At the GGA-PBEsol level, a Hf-on-Ba substitution (5-fold site) in triclinic Ba$_4$Au$_3$ in P-1, no. 2 (site fraction 1/20) shows a D(E) averaged from about 0.4 eV below to about 0.4 eV above E$_F$ of 0.754 states/eV per atom. According to r2SCAN meta-GGA, orthorhombic Ag$_2$Rh$_2$Pt$_5$ in Imm2, no. 44 has a v$_t$ (polycrystal) of 2.054 km/s and a Debye temperature from elastic constants of 277.0 K. According to TASK, a neutral Mg vacancy in Mg2ZrO4 in C2/m (42-atom cell) has a total magnetic moment per cell of 2 μB and a max. atomic spin moment m$_s$ of 0.571 μB. According to GGA-PBEsol, the neutral H interstitial in trigonal MgCdZn$_4$S$_6$ in P3m1, no. 156 (36-atom supercell, referenced to the pure elements) has a defect formation energy of 2.1 eV. According to GGA-PBEsol, the (1 0 0) tetragonal TiV$_3$ surface in P4/nmm, no. 129 (6.0 Å thick) has a D(E) averaged from about 0.2 eV below to about 0.2 eV above E$_F$ of 1.650 states/eV per atom. At the HSE06 hybrid DFT level, the (1 1 0) tetragonal Ru$_2$GeSn surface in P4/mmm, no. 123 (6.5 Å thick) shows a work function of 4.7 eV. At the r2SCAN meta-GGA level, the (001) surface of MgB2C2 in Pnnm (8.3 Å film) shows an electron affinity χ of 3.5 eV. According to GGA-PBEsol, neutral antisite Bi on the Sc sublattice (next to 2 Bi, 1 Se and 3 Te) in monoclinic Sc$_4$BiTe$_2$Se in P2/m, no. 10 (32-atom supercell, referenced to the pure elements) (remark: doubtful: this method may have relaxed the cell to another structure than the given one) has a defect formation energy of 3.3 eV. At the PET-MAD-S 1.6 (machine-learned potential) level, trigonal ZrTi$_3$Se$_8$ in P-3m1, no. 164 (remark: doubtful: it includes the strain energy of another functional's geometry) shows a mixing energy relative to TiSe$_2$ and ZrSe$_2$ in the P-3m1 structure of 20.05 meV/atom. At the DD-PBE0 level, tetragonal zinc orthotitanate (Zn$_2$TiO$_4$) in P4$_3$22, no. 95 shows a computed maximum gap around the Fermi energy of 4.550 eV and a computed gap between the highest occupied and lowest unoccupied levels of 4.550 eV. In experiments on Zn2TiO4 (cubic inverse spinel, Fd-3m), the optical gap is 3.56 eV (direct Tauc plot, phase assigned within multiphase powder, diffuse reflectance Tauc plot). At the RS-DDH level, a neutral Te vacancy (next to 2 Ga and 1 In) in InGaTe3 in P1 (30-atom cell) shows a computed maximum gap around the Fermi energy of 1.276 eV and a computed gap between the highest occupied and lowest unoccupied levels of 1.276 eV. At the r2SCAN meta-GGA level, a neutral Rh-site vacancy (next to 4 Ni and 8 Rh) in tetragonal Rh$_4$Ni in I4/mmm, no. 139 (supercell of 25 atoms) shows a mean outward relaxation of the nearest neighbours around the defect of -0.027 Å and a maximum host-atom displacement of 0.047 Å. According to r2SCAN meta-GGA, the (100) surface of V3Ru5 in Pbam (13.0 Å film) has a computed energy gap of 0.0 eV. According to OFR2, Fe4Co2PtNi in P4/mmm has a D(E) averaged from about 0.4 eV below to about 0.4 eV above E$_F$ of 0.969 states/eV per atom, a spin polarization near the Fermi level of -47.98 % and a max. atomic spin moment m$_s$ of 2.692 μB. According to HISS, a Br-on-Te substitution (site 1 of 2) in rhombohedral Y$_8$SbTe$_4$Se$_3$ in R-3m, no. 166 (site fraction 1/8) has a D(E) averaged from about 0.4 eV below to about 0.4 eV above E$_F$ of 0.369 states/eV per atom. At the TM level, a neutral Ti vacancy in Ti2Mo8Ge3Si3 in P1 (32-atom cell, from the pure elements) (remark: doubtful: it includes the strain energy of another functional's geometry) shows a defect formation energy of 2.7 eV.